- zinc silicate-V (Imma, #74), In at the Si position, on 1 of 4 sublattice sites: HSE06 (remark: doubtful: a hybrid seldom loses a moment, so this one has probably kept a false state from its start) computed maximum gap around the Fermi energy 2.917 eV, computed E_LUMO − E_HOMO 0.000 eV, total magnetization of the cell 0.000 Bohr magnetons, maximum site-projected spin moment 0.201 Bohr magnetons; vs experimental value: undoped Zn2SiO4 (willemite, R-3): band gap 5.4 eV
- intermetallic In5Al (Cmmm, #65): PBEsol computed VBM–CBM gap 0.0 eV
- intermetallic TiAl2(10-10) slab (P6_3/mmc, #194), 13.2-Å-thick slab: HSEsol mean density of states in a window of roughly ±0.2 eV centred on EF 0.323 states/eV per atom
- GeSi3(100) slab (P-4m2, #115), H-capped slab of thickness 5.8 Å: HSE06 CBM depth below vacuum 3.1 eV
- intermetallic Cu12InGaSn2 (P-6m2, #187): r²SCAN-L (remark: doubtful: it includes the strain energy of another functional's geometry) mixing energy relative to Cu6InSn and Cu6GaSn in the P-6m2 structure 3.253 meV/atom
- gallium (Ga), (010) slab, around 12 Å in thickness: r2SCAN (remark: doubtful) mean density of states in a window of roughly ±0.2 eV centred on EF 0.382 states/eV per atom
- intermetallic Ru2AgCu3(010) slab (Amm2, #38), 7.5-Å-thick slab: PBEsol surface formation energy 1.8 J m-2
- Pt2Co2SiGe (P4mm), Ni substituting for Co, 25% Ni: TASK (remark: doubtful) total magnetization of the cell 0.556 Bohr magnetons, maximum site-projected spin moment 0.259 Bohr magnetons
- Mg6PtIn2 (P31m), Ag substituting for In, 1 in 12: HSEsol mean density of states in a window of roughly ±0.4 eV centred on EF 0.303 states/eV per atom
- indium gallium aluminum nitride InGa2Al2N5 (Imm2, #44), neutral O at an interstitial site, 30 atoms per supercell, pure elements as reference: HSE06 E_form 1.3 eV
- intermetallic La3Rh2In3 (P-1, #2): PBEsol mean density of states in a window of roughly ±0.4 eV centred on EF 0.582 states/eV per atom
- trirutile-type Bi2MgO6, Pb at the Bi position, 25% Pb doping: r²SCAN+rVV10 total magnetization of the cell 0.938 Bohr magnetons, maximum site-projected spin moment 0.113 Bohr magnetons